Computed values

According to PET-MAD (a learned potential), O/Zr(0001) after exposure to 100 L of O2 at 300 K has an adsorption energy of the last O atoms of -6.46 eV and a mean O adsorption energy of -6.82 eV.
At the BEEF-vdW (VASP) level, O adsorbed on monolayer Pt on Ir(111) after exposure to 30 L of O2 at 400 K shows an adsorption energy of the last O atoms of -0.546 eV and a mean O adsorption energy of -0.474 eV.
At the PET-MAD (a learned potential) level, oxygen on Rh(111), after 100 L of O2 at 700 K shows an adsorption energy of the last O atoms of -1.60 eV and a mean O adsorption energy of -2.45 eV.
According to r2SCAN (VASP), O/Pt(111) after exposure to 300 L of O2 at 250 K has an adsorption energy of the last O atoms of -1.16 eV and a mean O adsorption energy of -1.17 eV.